Computed values

Task: estimate the rMS-RPBEl result for Sc2FePd (P4/mmm).
Answer: near-Fermi-level density of states (DOS, window half-width ≈ 0.2 eV) 0.250 states/eV per atom and mean magnitude of the group velocity on the Fermi surface 5.839 10⁵ m/s

Q: What does AM05 give for Ag1 Al3 (C2/c) (in the CuAl₃ lattice)?
A: The near-Fermi-level density of states (DOS, window half-width ≈ 0.2 eV) is 0.347 states/eV per atom.

Q: What does r2SCAN+SOC give for Ge1 Si3 Ti2 (Pmm2)?
A: The near-Fermi-level density of states (DOS, window half-width ≈ 0.2 eV) is 0.433 states/eV per atom.

Q: What does HSE06 give for IrCuAl4 (R-3m)?
A: The near-Fermi-level density of states (DOS, window half-width ≈ 0.2 eV) is 0.281 states/eV per atom, the Hill-averaged shear modulus G_H is 44.06 GPa, the Young's modulus E in the Hill approximation is 116.7 GPa, the elastic stiffness c11 is 170.2 GPa, the elastic stiffness c12 is 59.27 GPa and the elastic stiffness c13 is 89.19 GPa.

Q: What does HSE06 give for A15 V₃Ir (Pm3̄n) (+3% [001] uniaxial strain)?
A: The near-Fermi-level density of states (DOS, window half-width ≈ 0.2 eV) is 0.341 states/eV per atom, the strain energy is 16.43 meV per atom and the longitudinal stress in uniaxial tension (+) or compression (−) is 13.04 GPa.

Task: estimate the r²SCAN result for B1 In4 N2 Sb3 (R3m) (remark: doubtful).
Answer: near-Fermi-level density of states (DOS, window half-width ≈ 0.2 eV) 0.311 states/eV per atom

Q: What does HISS give for Hf1 Mo2 Si4 Ti1 (Pm)?
A: The near-Fermi-level density of states (DOS, window half-width ≈ 0.2 eV) is 0.179 states/eV per atom.

Task: estimate the HSE06 result for In1 N1 Ti1 Y2 (P4/mmm).
Answer: near-Fermi-level density of states (DOS, window half-width ≈ 0.2 eV) 0.270 states/eV per atom, spin polarisation in the vicinity of the Fermi level 23.22 % and maximum spin magnetic moment on a single atom 0.991 Bohr magnetons

Q: What does HISS give for Mg1 Sn2 (C2/m) (in the InSn₂ lattice)?
A: The near-Fermi-level density of states (DOS, window half-width ≈ 0.2 eV) is 0.463 states/eV per atom and the mean magnitude of the group velocity on the Fermi surface is 10.70 10⁵ m/s.

Task: estimate the HSE03 result for Zr3Co (Cmcm) (+2.25% shear strain between [010] and [001]).
Answer: near-Fermi-level density of states (DOS, window half-width ≈ 0.2 eV) 1.037 states/eV per atom, strain energy 1.529 meV per atom and shearing stress 1.121 GPa

Task: estimate the r²SCAN result for Ir2 Zr1 (Cmmm) (in the TiIr₂ lattice).
Answer: near-Fermi-level density of states (DOS, window half-width ≈ 0.2 eV) 0.492 states/eV per atom

Task: estimate the LDA result for Al2 Cu1 Ni1 Pt2 (R3m).
Answer: near-Fermi-level density of states (DOS, window half-width ≈ 0.2 eV) 0.501 states/eV per atom

Q: What does HSE06 give for NiSnSb (F-43m)?
A: The near-Fermi-level density of states (DOS, window half-width ≈ 0.2 eV) is 0.494 states/eV per atom and the mean magnitude of the group velocity on the Fermi surface is 8.465 10⁵ m/s.

Q: What does r2SCAN+SOC give for Nb1 Si2 Ti2 (P4/mbm) (-1.5% [110] uniaxial strain)?
A: The near-Fermi-level density of states (DOS, window half-width ≈ 0.2 eV) is 0.447 states/eV per atom, the strain energy is 3.059 meV per atom and the longitudinal stress in uniaxial tension (+) or compression (−) is -4.326 GPa.

Task: estimate the LDA result for Ge1 Pd4 Si1 (P4mm) (in the Ni₄GeSi lattice).
Answer: near-Fermi-level density of states (DOS, window half-width ≈ 0.2 eV) 0.122 states/eV per atom

Task: estimate the TPSS result for Ba3 Y1 (P4/mmm).
Answer: near-Fermi-level density of states (DOS, window half-width ≈ 0.2 eV) 1.398 states/eV per atom